m-ZrO2, carbon at the oxygen position (C_O), charge +2, spin 1, on the O site with 3 Zr at a mean 2.09 Å, about C1 symmetry, nucleus: Zr with 6 O at 2.09 to 2.26 Å and 1 C at 2.37 Å, 2.37 Å from the atom with the most spin; r²SCAN on HSE06 geometries (remark: this charge is never the stable one; the ground state is unsure); ⁹¹Zr quadrupole coupling constant CQ: -35.6 MHz; net spin within the atom's Voronoi cell: 0.080 electrons